Calculated properties

HfFeIr2 in P4/mmm, No. 123; MACE-MPA-0 (machine-learned potential); elastic stiffness coefficient c44: 115.6 GPa; Hill-averaged Poisson ratio: 0.303; longitudinal wave velocity of the polycrystalline aggregate: 4.480 km/s; transverse sound velocity v_t of the polycrystalline aggregate: 2.380 km/s; Debye temperature from elastic constants: 319.7 K
BaRh3Zn2 in P6/mmm, No. 191, ε_biax = -1.2% in the (0001) plane; r²SCAN+SOC (remark: doubtful: the average over energy may be far from the value at the Fermi level itself, and can even change the other way); density of states within about 0.2 eV of the Fermi energy: 0.943 states/eV per atom
Y2Ti2Rh3 in R-3m, on the lattice of Y2Hf2Rh3; BEEF-vdW; density of states within about 0.2 eV of the Fermi energy: 0.794 states/eV per atom
InAl4PAs4 in R3m; LDA; electron effective mass: 0.34 m₀
Ni3Ag2CuSn2 in Pm; PBEsol; E_f: -0.01 eV atom⁻¹
CoNiCu in P3m1, No. 156; LDA; net magnetic moment μ: 0.69 μB per atom
ZrMo2Mn in F-43m; PET-OMat-S (machine-learned potential); G_H: 62.34 GPa; E_VRH: 167.3 GPa; elastic stiffness coefficient c11: 318.8 GPa; elastic stiffness coefficient c12: 105.7 GPa; elastic stiffness coefficient c44: 42.87 GPa; Hill-averaged Poisson ratio: 0.342
AlAsSSe3 in P1, No. 1, under uniaxial strain of +1.6% in the [010] direction, other dimensions fixed; PBEsol; theoretical smallest direct gap: 0.943 eV
Rb2SnSeTe in P21/m; BLYP; electron effective mass: 0.38 m₀
NbAu in Pnma, No. 62; PET-OMat-S (machine-learned potential); mean atomic volume: 18.0 Å3/atom
A15 Mo3Si, ε_biax = -1.5% in the (001) plane; rMS-RPBEl; optical reflectivity at a wavelength of 589 nm: 58.42 %; refractive index at 589 nm: 4.408; optical extinction coefficient at a wavelength of 589 nm: 3.628; refractive index at 193 nm: 1.861; optical extinction coefficient at a wavelength of 193 nm: 2.764
ordered NaZn0.5Cd0.5As in P-4m2, No. 115; HSE06; crystallographic density D_x: 4.660 g/cm^3; average nearest-neighbor distance: 2.802 angstrom; lattice constant a: 4.303 angstrom; lattice parameter c: 7.190 angstrom; mean distance between the sodium site and the 18 closest atoms: 3.624 angstrom
Mg2Cu2BiSb in P-4m2, No. 115; r2SCAN; density of states within about 0.4 eV of the Fermi energy: 0.126 states/eV per atom; G_H: 37.75 GPa; E_VRH: 95.78 GPa; elastic stiffness coefficient c11: 123.9 GPa; elastic stiffness coefficient c12: 33.24 GPa; elastic stiffness coefficient c13: 50.07 GPa
Lu2ZnPtO6 in C2/m, No. 12, in the La2ZnPtO6 lattice; HSE06; average nearest-neighbor distance: 2.092 angstrom; mean distance between the lutetium site and the 5 closest atoms: 2.282 angstrom
ordered WSSe0.5Te0.5 in P3m1, No. 156, ε_biax = -3% in the (0001) plane; rev-vdW-DF2; energy difference ΔE with respect to the unstrained lattice: 29.23 meV/atom; mean in-plane stress (negative in compression): -8.035 GPa
LaPt4CuGa2 in C2/m, No. 12, +1.5% biaxial strain in (001), no Poisson relaxation; PBEsol (remark: doubtful: it relaxed to a cell whose proportions differ from the given one's by over 8%); density of states within about 0.2 eV of the Fermi energy: 0.442 states/eV per atom; energy difference ΔE with respect to the unstrained lattice: 8.445 meV/atom; mean in-plane stress (negative in compression): 5.311 GPa